First-principles data

Within r²SCAN, tetragonal LuNiOsSi<sub>2</sub> [I-4m2, no. 119] is found to have a σ<sub>abs</sub>/V for a small spherical nanoparticle in water at λ = 400–700 nm of 19 μm²/μm³ and a σ<sub>abs</sub>/V for a small spherical nanoparticle in water at λ = 700–1350 nm of 5.0 μm²/μm³.

Within r²SCAN, monoclinic Au<sub>5</sub>In<sub>6</sub> [C2/m, no. 12] is found to have a ħω_p (intraband, unscreened) of 5.73 eV, a lowest principal unscreened plasma frequency of 5.18 eV, a lowest-energy plasmon of 9.90 eV, a quasi-static Q<sub>LSPR</sub> (−ε<sub>1</sub>/ε<sub>2</sub>) at 633 nm of 1.3, an absorptance averaged over the solar spectrum in the opaque limit of 18 % and a VLT (10 nm film) of 20 %.

Within r2SCAN+rVV10, tetragonal RbAg<sub>2</sub>PS<sub>4</sub> [I-42m, no. 121] is found to have a density-of-states mass of conduction electrons of 0.26 m_e, an effective DOS N<sub>c</sub> (T = 300 K) of 3.4e+18 cm^-3, an energy separation between the two lowest conduction bands of 1.95 eV, a m<sub>h</sub>* of 0.60 m_e, a hole density-of-states effective mass of 0.58 m_e and an effective valence band density of states (300 K) of 1.1e+19 cm^-3.

Within r²SCAN, orthorhombic CaRu<sub>2</sub>GeC [Cmcm, no. 63] is found to have a number of electrons in occupied 2p states per C atom of 3.1 and a normalized first moment of the occupied C 2p projected density of states about E<sub>F</sub> of -4.15 eV.

Within r2SCAN+U, monoclinic Sr<sub>2</sub>CoF<sub>6</sub> [P2<sub>1</sub>/c, no. 14] is found to have an elastic stiffness constant C<sub>46</sub> of 2.0 GPa.

NiIr5 [Cmmm] was studied in r²SCAN, where its mean imaginary part of the interband dielectric function from 800 to 2500 nm equals 103.

orthorhombic RhPTe [Pbca, no. 61] was studied in r2SCAN + spin-orbit coupling, where its spin-orbit-induced spin splitting in the valence band equals 0.00 meV, its valence-band linear Rashba/Dresselhaus spin-splitting coefficient equals 0.00 eV Å, its spin splitting of the conduction band equals 0.00 meV and its spin-splitting parameter α of the conduction band equals 0.00 eV Å.

Within r²SCAN, monoclinic Ca<sub>3</sub>Pt<sub>4</sub>Ga<sub>7</sub> [C2/m, no. 12] is found to have a ħω_p (intraband, unscreened) of 3.90 eV, a lowest principal unscreened plasma frequency of 2.79 eV, a lowest-energy plasmon of 13.96 eV, a quasi-static Q<sub>LSPR</sub> (−ε<sub>1</sub>/ε<sub>2</sub>) at 633 nm of 0.56, an absorptance averaged over the solar spectrum in the opaque limit of 33 % and a VLT (10 nm film) of 25 %.

Within HSE, monoclinic Pb<sub>2</sub>Ge(SeO<sub>3</sub>)<sub>4</sub> [P2<sub>1</sub>/c, no. 14] is found to have a computed smallest direct band-gap energy E<sub>g</sub>,dir of 4.85 eV, a computed band gap with SOC of 4.42 eV and a computed smallest direct gap including spin–orbit coupling (SOC) of 4.57 eV. In the lab, Pb2Ge(SeO3)4 (monoclinic) shows a band gap of 4.1 eV.

tetragonal IrAsO<sub>4</sub> [I4<sub>1</sub>md, no. 109] was studied in r²SCAN, where its interband ε<sub>2</sub> at 3 eV equals 3.9 and its interband ε<sub>2</sub> at 5 eV equals 2.0.

Within r²SCAN, LaTa3O9 [C2/m] is found to have a density-of-states mass of conduction electrons of 1.3 m_e, an effective DOS N<sub>c</sub> (T = 300 K) of 3.9e+19 cm^-3, an energy separation between the two lowest conduction bands of 0.00 eV, a m<sub>h</sub>* of 2.7 m_e, a hole density-of-states effective mass of 4.8 m_e and an effective valence band density of states (300 K) of 2.7e+20 cm^-3.

RbLiAgBr3 [P21/m] was studied in r2SCAN+rVV10, where its number of electrons in occupied 4p states per Rb atom equals 6.0, its DOS-weighted average of E − E<sub>VBM</sub> over occupied Rb 4p states equals -9.81 eV, its number of electrons in occupied 4d states per Ag atom equals 9.9, its DOS-weighted average of E − E<sub>VBM</sub> over occupied Ag 4d states equals -2.05 eV, its number of electrons in occupied 4p states per Br atom equals 5.7 and its DOS-weighted average of E − E<sub>VBM</sub> over occupied Br 4p states equals -1.91 eV.

Within r²SCAN, orthorhombic Au<sub>8</sub>AlGe<sub>2</sub> [Immm, no. 71] is found to have a density of states at the Fermi level of 0.28 per eV per atom.

Within r2SCAN shifted to the HSE06 gap, monoclinic Na<sub>3</sub>MgIr<sub>2</sub>O<sub>6</sub> [C2/m, no. 12] is found to have a photon energy at which the direct absorption coefficient reaches 10 μm⁻¹ of 1.63 eV, a direct contribution to the absorption coefficient at 589 nm of 24 per μm and a limiting efficiency of a 0.5-micrometre-thick solar cell based on the direct absorption spectrum of 28.3 %.

Within r²SCAN, Ni5Ir3 [Cmmm] is found to have a worst-axis ρ<sub>0λ</sub> of 7.76 ×10⁻¹⁶ Ω m² and a transport spin polarisation of -18 %.

cubic ScAgZnGa [F-43m, no. 216] was studied in r²SCAN, where its interband ε<sub>2</sub> at 3 eV equals 12 and its interband ε<sub>2</sub> at 5 eV equals 8.4.

orthorhombic YSc<sub>2</sub>Sb [Cmcm, no. 63] was studied in r2SCAN+rVV10, where its shear modulus equals 44.8 GPa, its Young's modulus equals 111 GPa, its Poisson ratio equals 0.24, its density equals 4.92 g/cm^3, its inverse volume compressibility equals 70.7 GPa and its universal anisotropy equals 0.63.

Within r²SCAN, trigonal NaTlReF<sub>6</sub> [P-31c, no. 163] is found to have a formation energy per atom of -2.5 eV per atom.

Ca7Rh2Au2 [Imm2] was studied in r²SCAN, where its average Bader charge of Ca equals 1.26 e, its average Bader charge of Rh equals -2.55 e and its average Bader charge of Au equals -1.85 e.

tetragonal Sr<sub>2</sub>MnPt<sub>3</sub>As<sub>4</sub> [P-4m2, no. 115] was studied in HSE, where its computed band gap E<sub>g</sub> equals 0.0 eV.

triclinic Cm(H<sub>2</sub>PO<sub>2</sub>)<sub>3</sub>·H<sub>2</sub>O [P-1, no. 2] was studied in r2SCAN+rVV10, where its number of electrons in occupied 3p states per P atom equals 1.9, its DOS-weighted average of E − E<sub>VBM</sub> over occupied P 3p states equals -5.56 eV, its number of electrons in occupied 2p states per O atom equals 5.0 and its DOS-weighted average of E − E<sub>VBM</sub> over occupied O 2p states equals -3.09 eV.

Within r²SCAN, WPt2 [Immm] is found to have a closest Pt–Pt contact distance of 2.71 Å and a shortest W–Pt bond length of 2.77 Å.

monoclinic C<sub>4</sub>H<sub>3</sub>FN<sub>2</sub>O<sub>2</sub> [P2<sub>1</sub>/c, no. 14] was studied in r2SCAN+rVV10, where its number of electrons in occupied 2p states per C atom equals 2.1, its DOS-weighted average of E − E<sub>VBM</sub> over occupied C 2p states equals -5.99 eV, its number of electrons in occupied 1s states per H atom equals 0.5, its DOS-weighted average of E − E<sub>VBM</sub> over occupied H 1s states equals -7.24 eV, its number of electrons in occupied 2p states per O atom equals 4.7 and its DOS-weighted average of E − E<sub>VBM</sub> over occupied O 2p states equals -3.17 eV.

monoclinic CsHgSiTe<sub>3</sub> [C2/m, no. 12] was studied in r2SCAN+rVV10, where its mean atomic volume equals 37 Å³ per atom.